Calculated properties

When the V_Al–N complex in Rh-Al compound RhAl (Pm$\bar{3}$m, No. 221) (4 Al and 1 Rh neighbouring N, after migration of one Rh from its own sublattice to that of Al, energy to create the vacancy included, N supplied by N$_{2}$ gas, Al removed to a pure Al reservoir) is calculated with PBEsol on rescaled r2SCAN geometries (remark: not checked against measurements), the heat of solution without zero-point correction is 4.52 eV and the energy of solution corrected for zero-point vibrations using r2SCAN frequencies is 4.54 eV.